First-principles data

At the DFT (r2SCAN) level, Sc8MgHf2 in C2/m shows a volume of 24.2 A^3/atom.
At the DFT (r2SCAN) level, alpha-BBO (BaB2O4) shows a bulk/shear modulus ratio of 2.91, a compressional wave velocity of 4.26 km s⁻¹, a transverse speed of sound of 2.07 km s⁻¹, an average elastic wave velocity vm of 2.33 km s⁻¹, a TD of 286 K and a κL,min of 0.80 W/(m K).
At the DFT (r2SCAN) level, HfRu4Al3 in Pmmm shows a ρλ figure of merit along the worst transport axis of 13.8 ×10⁻¹⁶ Ω m².
According to DFT (r2SCAN), barium zinc germanide (Ba2Zn2Ge) in #12 has a ρλ figure of merit along the worst transport axis of 79.9 ×10⁻¹⁶ Ω m² and a charge-current spin polarization Pj of -20 %.